{"formula": "NiGa2Al2O8 (nickel gallium aluminum oxide)", "sg": "C2/m", "case": "without spin polarization", "xc": "r²SCAN", "formation energy per atom [eV/atom]": -2.25}
{"formula": "HfAlC", "sg": "P-1", "xc": "r²SCAN", "formation energy per atom [eV/atom]": -0.69}
{"formula": "MgAgGa3Sb4 (magnesium silver gallium antimonide)", "sg": "P-43m", "xc": "r2SCAN+rVV10", "formation energy per atom [eV/atom]": -0.09}
{"formula": "SrTiO2 (strontium titanium oxide)", "sg": "Pmma", "xc": "r2SCAN+U", "formation energy per atom [eV/atom]": -2.76}
{"formula": "ordered GaAs0.75P0.25", "sg": "I-42m", "xc": "r²SCAN", "formation energy per atom [eV/atom]": -0.47}
{"formula": "Th2O2S", "sg": "P-3m1", "xc": "r²SCAN", "formation energy per atom [eV/atom]": -3.24}
{"formula": "MgAl2SiO6", "sg": "C2", "xc": "r²SCAN", "formation energy per atom [eV/atom]": -3.17}
{"formula": "ScAlSiO5", "sg": "Pnnm", "xc": "r²SCAN", "formation energy per atom [eV/atom]": -3.33}
{"formula": "ZrVTe4 (zirconium vanadium telluride)", "sg": "P2/m", "xc": "r2SCAN+rVV10", "formation energy per atom [eV/atom]": -0.73}
{"formula": "Nb3W5 intermetallic", "sg": "P4/mmm", "case": "without spin polarization", "xc": "r²SCAN", "formation energy per atom [eV/atom]": -0.05}
{"formula": "Ca4PdO6 (calcium palladium oxide)", "sg": "R-3c", "xc": "r²SCAN", "formation energy per atom [eV/atom]": -2.54}
{"formula": "BaMnTaO5 (barium manganese tantalum oxide)", "sg": "C2/m", "xc": "r2SCAN+U", "formation energy per atom [eV/atom]": -2.87}